Computed values

Crystal  Case  Theory  Remark  Result
(110) face of germanium capped with hydrogen atoms  reaction H* + H* → H2(g) (recombinative desorption) at two top atoms that face each other across a trough (Ge-H and Sn-H), periodic surface cell, 1.36 nm²  r2SCAN+rVV10  not checked against measurements  reaction energy with products at infinite separation 1.33 eV; reaction energy with products still adsorbed 1.29 eV; desorption energy of the volatile product 0.04 eV
CH2C(CH2)NCCH2(ads) → CH2CNCCH2(ads) + CH2(ads) on mixed-terminated (Co/Si) CoSi2(110)  -  optB88-vdW//rev-vdW-DF2  not checked against measurements  surface reaction energy ΔE, each adsorbate in its own cell -0.13 eV
surface reaction Si3H8_ad → SiH3SiHSiH3_ad + H_ad on Si-terminated Mo3Si(110) in the presence of 8.9 coadsorbed Cl per nm²  cell cross-section 1.35 nm^2  r2SCAN+rVV10//rev-vdW-DF2  not checked against measurements; the layer rearranges into a higher form than its reference, and a lower one may exist  surface reaction energy ΔE, each adsorbate in its own cell 0.30 eV
amorphous SiO2 surface with 4.1 OH groups per square nanometer  reaction O-H* + O-SnMe(NMe2)2* → (O)2SnMe(NMe2)* + HNMe2 (later ligand exchange; following O-H* + SnMe(NMe2)3 → O-SnMe(NMe2)2* + HNMe2; the grafted Sn is bonded to one O of the surface), slab area 1.45 nm² per cell  RPBE//r2SCAN+rVV10  not checked against measurements; one patch of a glass that a learned potential made  reaction energy ΔE with the products at infinite separation -0.12 eV; best-site reaction energy to the separated products -0.21 eV; reaction energy with the products still adsorbed -0.36 eV; energy of desorption of the volatile reaction product 0.23 eV
reaction N2H4* → 2 NH2* on Ir(211) precovered with 1.6 (MeCp) per nm²  cell cross-section 1.82 nm^2  optB88-vdW//rev-vdW-DF2  not checked against measurements  surface reaction energy ΔE, each adsorbate in its own cell -2.51 eV
reaction SiH3CH3* → CH3* + SiH3* on Co/Si-terminated CoSi(100) precovered with 3.2 Me-amd per nm²  1.56 nm² cell, Me-amd: N,N'-dimethylacetamidinate  rev-vdW-DF2  not checked against measurements; it may split as it lands; the layer has a lower arrangement that the search missed  surface reaction energy ΔE, each adsorbate in its own cell -0.08 eV
the reaction NH3* → NH2* + H* on Mo(321) precovered with 1.2 C6H6 per nm²  1.67 nm² cell  RPBE//rev-vdW-DF2  not checked against measurements  surface reaction energy ΔE, each adsorbate in its own cell -1.35 eV
reaction SiH2I2* → SiHI2* + H* on Ru/Si-terminated CsCl-type RuSi(110) precovered with 14.4 Si per nm²  cell cross-section 0.97 nm^2  rev-vdW-DF2  not checked against measurements; the surface itself rearranges  surface reaction energy ΔE, each adsorbate in its own cell -0.60 eV
(110) face of GaAs with no preadsorbed species  etch step *GaF + HF(g) → *GaF-F + H (on 1 As) (HF splitting its H-F bond; once the site has reacted with 1 HF), supercell cross-section 1.35 nm²  r2SCAN+rVV10  not checked against measurements; other bonds change too; the product isn't quite the equation's  product energy relative to the separated reactants -0.67 eV
Ru(chd)(CO)3* → Ru(cyclo[CH2CHCHCHCHCH])(CO)3* + H* step on Ru(10-15) with 5.9 CO per 100 Å² preadsorbed  1.69 nm² cell, chd: 1,3-cyclohexadiene  r2SCAN+rVV10//rev-vdW-DF2  this method puts whole depositions too far uphill; an adsorbate's ring lies on the surface, and has nearly left its metal; an adsorbed state may be short-lived  surface reaction energy ΔE, each adsorbate in its own cell -1.16 eV
the reaction SiI2OC(CH3)(CHC(CH3)(O))* → acac* + SiI2* on Ni/Si-terminated NiSi(010) (axes b < a < c)  acac: acetylacetonate  rev-vdW-DF2  not checked against measurements  surface reaction energy ΔE, each adsorbate in its own cell -0.79 eV
reaction Al(dmap)I* → Al(dmap)* + I* on Al/Cu-terminated η2-CuAl(001) (axes b < c < a)  dmap: 1-dimethylamino-2-propoxide  RPBE//rev-vdW-DF2  this method puts whole depositions too far uphill  surface reaction energy ΔE, each adsorbate in its own cell -0.05 eV
clean Ge(001)-2×1  reaction SiH2Cl2(g) → SiHCl2* + H* (dissociative adsorption; SiHCl2 goes to the B atom and H to the Ge atom) at the two atoms of one dimer (bare Ge and bare B), 2.56 nm² cell  r2SCAN+rVV10  not checked against measurements  best-site reaction energy, separated reactants to product (best of the sites found) -2.07 eV
monoclinic HfO2(-111), hydroxylated with 2.3 nm⁻² terminal OH, 2.3 nm⁻² bridging OH and 2.3 nm⁻² H2O  reaction O-H* + SiH2(NEt2)2 → O-SiH2(NEt2)* + HNEt2 (first ligand exchange), periodic surface cell, 1.31 nm²  RPBE//r2SCAN+rVV10  not checked against measurements; other bonds change too  reaction energy ΔE, separated reactants → separated products 0.17 eV; E_rxn with the gaseous product still adsorbed, relative to the separated reactants 0.43 eV; desorption energy of the volatile product -0.27 eV
step in which surface-bound Al(CH3CH(CH2)CH3)2 and RuCl4 react to leave Al(CH3CH(CH2)CH3)2Cl and RuCl3 bound to the (110) face of RuAl terminated by aluminum and ruthenium  -  optB88-vdW//rev-vdW-DF2  this method puts whole depositions too far uphill  surface reaction energy ΔE, each adsorbate in its own cell 0.18 eV
reaction H2* + I* → HI* + H* on Al-terminated Al3Ta(110) precovered with 6.5 I per nm²  cell cross-section 1.4 nm^2  r2SCAN+rVV10//rev-vdW-DF2  not checked against measurements; the layer rearranges into a higher form than its reference, and a lower one may exist; an adsorbed state may be short-lived; the surface itself rearranges; the layer rearranges into a lower form than its reference; the layer has a lower arrangement that the search missed  surface reaction energy ΔE, each adsorbate in its own cell -0.04 eV
organosilicate glass (SiCOH) with one methyl group to three Si (modelled as Si30C10O55H30)  reaction Si-CH3 + HBr → Si-Br + CH4 of one molecule with one Si-CH3 bond, mean over 3 typical bonds  r2SCAN on r2SCAN+rVV10 geometries  the same calculation in r2SCAN+rVV10 missed its lab check on reaction energies; the glass is a bond-switching model  E(reacted glass) + E(gas-phase by-product) − E(pristine glass) − E(gas-phase reactant) -0.89 eV
CH3CH2CH2* → CH3CH2CH* + H* on Al/Cu-terminated θ-CuAl2(101)  -  optB88-vdW//rev-vdW-DF2  not checked against measurements  surface reaction energy ΔE, each adsorbate in its own cell 0.58 eV
uncovered Cu(111) surface  reaction Ti(NMe2)3* → Ti(NMe2)2* + NMe2* (further dissociation; following Ti(NMe2)4 → Ti(NMe2)3* + NMe2*; the grafted Ti is bonded to three Cu of the surface), periodic surface cell, 0.88 nm²  RPBE//r2SCAN+rVV10  not checked against measurements  energy of the products relative to the reactants 2.02 eV
(111) surface of germanium with every outermost atom terminated by a single hydrogen atom  etch step (*Ge)SiCl3 → *GeCl + SiCl2(g) (SiCl2 leaving), supercell cross-section 1.25 nm²  rev-vdW-DF2//r2SCAN+rVV10  r2SCAN+rVV10 missed its lab check on desorption  reaction energy ΔE with the products at infinite separation 2.01 eV
splitting of Pt(CH2CHCH2)(CH2CHCH)* into co-products Pt(CH2CHCH2)* and CH2CHCH* on the (111) face of platinum  -  rev-vdW-DF2  this method puts whole depositions too far uphill  surface reaction energy ΔE, each adsorbate in its own cell -0.10 eV
elementary step CH3C(CH3)N* + * → CH3CCH3* + N* on Ni2Al3(10-11) with Al termination  -  r2SCAN+rVV10//rev-vdW-DF2  not checked against measurements  surface reaction energy ΔE, each adsorbate in its own cell -0.92 eV
(0001) surface of GaN with an F : top-Ga ratio of 3 : 4  etch step *GaF2 + HF(g) → *GaF2-F + H (on 1 N) (HF splitting its H-F bond), 1.05 nm^2 surface supercell  r2SCAN+rVV10  not checked against measurements; other bonds change too; the polar slab has an unscreened field; the product isn't quite the equation's  reaction energy relative to the separated reactants -0.48 eV
the reaction CH3N(CH3)CHCH* → N(CH3)2* + C2H2* on Al-terminated NiAl(100)  -  RPBE//rev-vdW-DF2  not checked against measurements  surface reaction energy ΔE, each adsorbate in its own cell -0.60 eV